crystal	system	method	remark	average interatomic distance in the bonds that stretch [Å]
(101) surface of α-cristobalite SiO2 with 4.9 Q³ silanols/nm²	band of the antisymmetric Si-O stretch of O bonded to two Si (one mode per cell) at the reacting site before the step O-SiH2I* + H2O → O-SiH2(OH)* + HI (earlier: SiH2I2 binds at O-H and loses I as HI), 1.6 nm² cell	PBEsol	-	1.621
Si(001)-(2×1) surface terminated with hydrogen except at the reaction site	band of the symmetric Si-H stretch of SiH3 bonded to Si (one mode per cell) at the reacting site after the step Si2H6(g) → SiH3* + SiH3* (at neighbouring atoms of two dimers in one row (bare Si and bare Ge)), 2.4 nm² cell	PBEsol	the product may have lower forms	1.500